First-principles data

compound, space group, method, remark, formation energy [eV per atom]
Mo2SSe3, P-6m2, PBE+D3(BJ), -, -0.76
NiInSn, No. 8, PET-OMat-S (machine-learned potential), -, -0.19
Pt3Pd2Ge2Si3, No. 65, GGA-PBEsol, -, -0.28
Sr2NBr, R-3m, GGA-PBE, -, -1.33
Au3InSn, P2/m, GGA-PBE, -, -0.08
Ge3Si2C3, No. 6, PET-MAD-S 1.6 (machine-learned potential), -, 0.44
ordered Sn0.25Ge0.75Se2, No. 81, GGA-PBEsol, -, -0.23
Co10NiIr, No. 156, DFT-LDA, doubtful: it includes the strain energy of another functional's geometry, 0.09
Lu6ZnInC2, No. 123, MACE-MPA-0 (machine-learned potential), -, -0.47
HfZrNbN3, No. 156, GGA-PBE, -, -1.58
TiVMoSi6, No. 3, GGA-PBEsol, -, -0.62
AlBAs2, Pmma, SCAN, doubtful: it includes the strain energy of another functional's geometry, 0.31
Ba2SnTiO6, No. 225, GGA-PBE, doubtful: it includes the strain energy of another functional's geometry, -2.56
PdVSi2, No. 26, RPBE, doubtful: it includes the strain energy of another functional's geometry, -0.34
CuPt, P4/mmm, GGA-PBE, -, -0.13
In2Al2PBi3, No. 25, GGA-PBE, -, -0.04